- association complex formed by RuF₅ and Al(C₂H₅)₃ in the gas phase before they exchange ligands to yield Ru(C₂H₅)F₄ and Al(C₂H₅)₂F, quartet state: ωB97X-D3(BJ) distance between the Ru and F atoms whose bond is broken in the reaction 2.07 Å, ruthenium-fluorine bond order from Mayer analysis for the bond that the reaction breaks 0.34, distance between the Al and C atoms whose bond is broken in the reaction 1.97 Å, aluminum-carbon bond order from Mayer analysis for the bond that the reaction breaks 1.00, d(Ru–C) for the bond formed by the reaction 3.31 Å, Mayer bond index of the Ru-C bond that the reaction creates 0.00
- reactant-side complex (gas-phase protolysis, RuO(OH)F₃ + H₂O → RuO(OH)₂F₂ + HF), singlet spin state: ωB97X-V distance between the Ru and F atoms whose bond is broken in the reaction 1.87 Å, ruthenium-fluorine bond order from Mayer analysis for the bond that the reaction breaks 0.73, distance between the H and O atoms whose bond is broken in the reaction 0.97 Å, hydrogen-oxygen bond order from Mayer analysis for the bond that the reaction breaks 0.96, d(Ru–O) for the bond formed by the reaction 2.41 Å, Mayer bond index of the Ru-O bond that the reaction creates 0.34
- transition state for the gas-phase protolysis reaction RuH(O)F₃ + H₂ → RuH₂(O)F₂ + HF, on the singlet potential energy surface: ωB97X-D3(BJ) breaking Ru–F bond length 2.07 Å, Mayer bond order for the Ru-F bond being cleaved 0.48, breaking H–H bond length 0.92 Å, Mayer bond order (MBO) of the H–H bond being broken 0.49, Ru-H distance (forming bond) 1.82 Å, Mayer bond order of the forming Ru-H bond 0.42
- transition state for the gas-phase abstraction reaction RuF₅ + CH₃ → RuF₄ + CH₃F, quintet path: ωB97X-D3(BJ) breaking Ru–F bond length 1.96 Å, Mayer bond order for the Ru-F bond being cleaved 0.54, C-F distance (forming bond) 1.94 Å, Mayer bond order of the forming C-F bond 0.30